DFT results

| Compound | Case | Theory | Remark | EB(Hf 4f7/2) (adsorbate-free surface E_vac = 0, calibrated to one experimental line) [eV] |
|---|---|---|---|---|
| fluorinated monoclinic HfO2(001), with 7.6 bridging F per nm² | surface Hf atom (bonded to 4 O and 2 F, and to Cl of the adsorbate; 1.0 Å below the adsorbate-free surface's top heavy atom) beside intact adsorbed TiCl4, coverage 0.95 per nm² | PBEsol ΔSCF on r2SCAN+rVV10 geometries | its lab check passed, but had no case like this; one of several forms of this termination; the surface is metastable, as it has a lower form; its calibration, in a metal, may not carry over; less sure for a transition metal in a compound | 22.20 |